DFT results

Within r2SCAN+rVV10, non-crystalline (SiO2)0.865(Na2O)0.081(ZnO)0.054 (remark: a learned potential made the glass) is found to have a mean Born effective charge (BEC) on sodium atoms of 1.10 e, a mean Born effective charge (BEC) on oxygen atoms of -1.62 e, a mean Born effective charge (BEC) on silicon atoms of 3.17 e and a mean Born effective charge (BEC) on zinc atoms of 1.86 e.
Within r2SCAN+rVV10, non-crystalline Si0.89B0.06Ca0.05O0.459N0.974 (remark: a learned potential made the glass) is found to have a mean Born effective charge (BEC) on boron atoms of 2.05 e, a mean Born effective charge (BEC) on calcium atoms of 2.43 e, a mean Born effective charge (BEC) on nitrogen atoms of -2.27 e, a mean Born effective charge (BEC) on oxygen atoms of -1.92 e and a mean Born effective charge (BEC) on silicon atoms of 3.21 e.
non-crystalline Al0.57Si0.43O0.703N0.675 was studied in r2SCAN+rVV10 (remark: a learned potential made the glass), where its mean Born effective charge (BEC) on aluminum atoms equals 2.78 e, its mean Born effective charge (BEC) on nitrogen atoms equals -2.30 e, its mean Born effective charge (BEC) on oxygen atoms equals -1.98 e and its mean Born effective charge (BEC) on silicon atoms equals 3.16 e.
Within r2SCAN+rVV10, non-crystalline Hf0.77Al0.15Zr0.08O1.353N0.382 (remark: a learned potential made the glass) is found to have a mean Born effective charge (BEC) on aluminum atoms of 3.01 e, a mean Born effective charge (BEC) on hafnium atoms of 4.93 e, a mean Born effective charge (BEC) on nitrogen atoms of -3.10 e, a mean Born effective charge (BEC) on oxygen atoms of -2.56 e and a mean Born effective charge (BEC) on zirconium atoms of 5.07 e.